{"formula": "ZrIrSn", "sg": "#189", "xc": "r²SCAN", "heat of formation [eV atom⁻¹]": -0.8}
{"formula": "YPo3", "sg": "#63", "xc": "rev-vdW-DF2", "volume [A^3/atom]": 33}
{"formula": "cadmium polonide (211)", "sg": "#216", "xc": "r²SCAN", "E_surf [J/m2]": 0.3}
{"formula": "Pb4SnTeS4", "sg": "R3m", "xc": "r2SCAN+rVV10", "magnetic moment per atom [Bohr magnetons per atom]": 0.0}
{"formula": "Cs12K3Au4", "sg": "Im-3m", "xc": "r²SCAN", "heat of formation [eV atom⁻¹]": -0.1}
{"formula": "Y2SeO6", "sg": "P212121", "xc": "r²SCAN", "κL along the highest-κ direction at 300 K (r2SCAN, BTE) [W m-1 K-1]": 5.13}
{"formula": "MgCdSi2P4", "sg": "#82", "case": "temperature: 300, grain: 50, mass of: Cd, mass: 24.3", "xc": "Boltzmann equation in r2SCAN+rVV10, with Cd's mass set to 24.3", "relative coherence contribution to the lattice thermal conductivity at 300 K (BTE, r2SCAN, one element's mass changed) [%]": 0.54, "Γ_4ph/Γ_total of heat-carrying phonons at 300 K (r2SCAN, BTE, mass of one element changed) [%]": 8.1, "Λ50 at 300 K (phonon BTE, r2SCAN, mass of one element changed) [nm]": 221.6, "κph,a (300 K, r2SCAN BTE, modified mass for one atomic species) [W m-1 K-1]": 25.76, "b-direction κph at 300 K from the Peierls–Boltzmann equation at the r²SCAN level, with one element assigned a different atomic mass [W m-1 K-1]": 25.76, "κph ∥ c (300 K, phonon BTE, DFT-r2SCAN, modified mass for one element) [W m-1 K-1]": 26.12}
{"formula": "Cd3BeS4", "sg": "#121", "xc": "r²SCAN", "rigidity modulus [GPa]": 25, "Young's modulus (Y) [GPa]": 66}
{"formula": "Fe3Si", "sg": "Fm-3m", "xc": "GGA-PBEsol", "electron-phonon resistivity at 300 K along the direction of highest conductivity [uOhm cm]": 25.52, "mean spin polarisation of the phonon-limited current [%]": 11, "abs(mean current spin polarization), e–ph scattering only [%]": 11, "maximum current spin polarization in any direction (electron–phonon scattering only) [%]": 11}
{"formula": "Rh4ZnSi2", "sg": "#12", "xc": "r2SCAN with the coupling to phonons", "r2SCAN Sommerfeld coefficient [mJ/(mol K²)]": 7.40}
{"formula": "VWO4", "sg": "#12", "xc": "Boltzmann equation in r2SCAN+U", "remark": "without scattering by spins", "r2SCAN+U Boltzmann-transport phonon thermal conductivity anisotropy factor (highest/lowest direction) at T = 300 K": 1.55, "κ_lat along the lowest-conductivity axis (T = 300 K, BTE, r²SCAN+U) [W m-1 K-1]": 6.61, "isotropically averaged lattice contribution to the thermal conductivity at 300 K (DFT+U, r2SCAN functional) [W m-1 K-1]": 8.10}
{"formula": "Zn3BeTe4", "sg": "I-42m", "case": "temperature: 300", "xc": "Boltzmann equation in r2SCAN+rVV10", "r²SCAN+rVV10 κl,avg at T = 300 K [W m-1 K-1]": 15.8, "κ_lat along the lowest-conductivity axis (T = 300 K, BTE, r²SCAN) [W m-1 K-1]": 15.20, "ratio of maximum to minimum directional lattice thermal conductivity at 300 K from the Boltzmann transport equation with the r2SCAN functional": 1.06, "average phonon broadening relative to mode frequency at 300 K from the BTE with the r2SCAN functional [%]": 0.68, "fraction of the phonon thermal conductivity carried by interband tunneling at 300 K (r2SCAN BTE) [%]": 0.57}
{"formula": "Ca3YZn4 (111)", "sg": "#123", "xc": "r²SCAN", "WF [eV]": 3.1}
{"formula": "Hg2SnSiAs4", "sg": "I-4", "case": "(121) surface", "xc": "r2SCAN+rVV10", "E_surf [J/m2]": 0.7}
{"formula": "BaHgO2", "sg": "#166", "xc": "HSE", "calculated band gap [eV]": 4.0}
{"formula": "CaTiN2", "sg": "#129", "xc": "r2SCAN+rVV10", "mass density [g/cc]": 3.61, "energy relative to competing phases [meV/atom]": -85, "cohesive energy of the solid [eV atom⁻¹]": 5.88}
{"formula": "KLuZnTe3", "sg": "Cmcm", "case": "(011) surface", "xc": "r2SCAN+rVV10", "E_surf [J/m2]": 0.4}
{"formula": "brookite titania", "sg": "#61", "xc": "r2SCANh", "calculated band gap [eV]": 3.6, "experiment": "band gap = 3.2 eV (brookite, direct)"}
{"formula": "Ag2MgSiTe4", "sg": "#121", "xc": "r²SCAN", "κL along the highest-κ direction at 300 K (r2SCAN, BTE) [W m-1 K-1]": 1.33}
{"formula": "Sr6La2Al5Ta3O24", "sg": "#166", "xc": "HSE", "calculated band gap [eV]": 5.1}
{"formula": "Fe8Ir", "sg": "#148", "xc": "r²SCAN", "magnetic moment per atom [Bohr magnetons per atom]": 2.5}
{"formula": "NdAgO2", "sg": "#166", "xc": "HSE", "remark": "4f levels left out", "calculated direct gap Eg^dir [eV]": 4.22}
{"formula": "Ti8C5", "sg": "R-3m", "xc": "r²SCAN", "electrical resistivity due to phonon scattering at 300 K in the direction of highest conductivity (r²SCAN plus any spin-orbit coupling correction) [uOhm cm]": 40.79}
{"formula": "SrSnI4", "sg": "#12", "xc": "r2SCAN+rVV10", "κL along a at 300 K (BTE, r2SCAN) [W m-1 K-1]": 0.43, "lattice thermal conductivity along the b axis at 300 K (BTE, r2SCAN) [W m-1 K-1]": 0.94, "lattice contribution to the c-axis thermal conductivity at 300 K from Boltzmann transport theory at the r2SCAN level [W m-1 K-1]": 0.76, "phonon MFP at 50% of cumulative κL at 300 K from the Boltzmann transport equation with r2SCAN [nm]": 8.3, "κL (avg., isotopically pure, 300 K, r2SCAN-BTE) [W m-1 K-1]": 0.68, "fractional four-phonon contribution to the inverse lifetime of heat-carrying phonons at 300 K from Boltzmann transport theory at the r2SCAN level [%]": 20.5}
{"formula": "Ag2CdGeS4", "sg": "#33", "xc": "HSE", "heat of formation [eV atom⁻¹]": -0.5}
{"formula": "Sr2CuTeO6", "sg": "I4/m", "xc": "HSE", "mean free path above which phonons carry half of the heat at 300 K (Boltzmann transport, HSE06) [nm]": 6.3, "proportion of heat-carrying phonon scattering due to 4-phonon interactions at 300 K (Peierls-Boltzmann equation, HSE06 hybrid functional) [%]": 19.1}
{"formula": "LaAu3Si2 (11-2)", "sg": "#12", "xc": "r²SCAN", "WF [eV]": 4.1}
{"formula": "Y4ZnTe3", "sg": "#63", "xc": "r2SCAN+rVV10", "site magnetic moment (max.) [μ_B]": 0.13, "saturation magnetization [T]": 0.03, "unsigned degree of spin polarisation at EF [%]": 18, "E(lowest non-FM order) − E(FM) [meV per magnetic atom]": 9}
{"formula": "KTbO2", "sg": "#166", "xc": "HSE", "heat of formation [eV atom⁻¹]": -2.8}
{"formula": "ThMn6Ga2Sn4", "sg": "#191", "xc": "r2SCAN+DMFT at 600 K with a fixed double counting", "sensitivity of the electrical resistivity to a factor-of-ten decrease in the assumed scattering rate [%]": 1, "DMFT-calculated S²/ρ in the PM phase at 600 K [μW/(cm K²)]": 0.0, "paramagnetic-state electron thermal conductivity at 600 K from dynamical mean-field theory [W m-1 K-1]": 7.1}
{"formula": "Pd7Se2", "sg": "#14", "xc": "r2SCAN+rVV10", "rigidity modulus [GPa]": 36, "Young's modulus (Y) [GPa]": 100}
{"formula": "Tl2Hg3Te4", "sg": "C2/c", "xc": "HSE06 with spin-orbit coupling where it matters, at 300 K", "m*_DOS,h (HSE06) [m₀]": 0.44, "HSE06 electron DOS mass [m₀]": 0.18}